Within r2SCAN meta-GGA, Nb₂NaCS₂ (space group P-3m1) is found to have a magnetic moment per atom of 0.00 Bohr magnetons per atom. Ta₂MgC (space group P6₃/mmc) was studied in r2SCAN meta-GGA, where its D_calc equals 10.57 g/cc, its cohesive energy Ec equals 6.66 eV/atom and its density of states at the Fermi level equals 0.256 per eV per atom. Within r2SCAN, from the Fermi surface, IrCaAs (space group P2₁3) is found to have a mean plasma energy ħω_p of 2.67 eV. KAuS₂O₈ (space group C2/c) was studied in r2SCAN+rVV10, where its heat of formation equals -1.37 eV/atom. SnIn₄ (space group P-3m1) was studied in r2SCAN+rVV10, for the best-conducting or the mean polarisation, where its first plasmon energy Ep (best-conducting or mean polarisation) equals 11.61 eV. NiLuAs (space group F-43m) was studied in r2SCAN meta-GGA, where its high-frequency dielectric constant equals 16.41. Within evGW0 from r2SCAN, HgRb₂Te₂ (space group Ibam) is found to have an Eg^dir (evGW₀) of 2.85 eV. Within r2SCAN meta-GGA, PtIr₂Mg (space group Imm2) is found to have a heat of formation of -0.29 eV/atom. Within DFT (PBEsol), ZnCuPd₂ (space group Fm-3m) is found to have a heat of formation of -0.40 eV/atom. AlAu₄ (space group P2₁3) was studied in r2SCAN meta-GGA, where its magnetic moment per atom equals 0.00 Bohr magnetons per atom. Be₃Pt₂Ir₃ (space group P4/mmm) was studied in time-dependent r2SCAN, where its main EELS peak energy (TDDFT) equals 29.5 eV. PbSnO₄H₄ (space group C2) was studied in r2SCAN+rVV10, where its magnetic moment per atom equals 0.00 Bohr magnetons per atom. AcN (space group P6₃mc) was studied in HSE06 hybrid DFT, where its formation energy ΔEcp relative to the most competing phases equals -191 meV/atom. CdSiSe₂S (space group C222₁) was studied in r2SCAN meta-GGA, where its calculated energy gap equals 2.67 eV. Within phonons alone in r2SCAN, at 300 K, LaNiAl4 (space group Cmcm) is found to have an electron λ_mfp (300 K, r2SCAN) of 8.7 nm. Cd₃LaTlSe₅ (space group P3m1) was studied in r2SCAN+rVV10, where its calculated energy gap equals 1.06 eV.